Calculated properties

1. amorphous indium gallium zinc oxide with an atomic ratio of In:Ga:Zn = 5:1:3, In atom (bonded to 5 O; 3.99 Å from the defect) at an O vacancy holding two H (charge 0; as two H on metals; the missing O was bonded to 3 In and 1 Ga; nearest metals Ga at 1.9 Å, In at 2.3 Å, In at 2.3 Å, In at 2.4 Å and In at 3.5 Å): LAK on r2SCAN geometries (remark: such values missed their lab check, which had only other elements; a learned potential made the glass) ¹¹⁵In quadrupolar coupling constant C_Q -174 MHz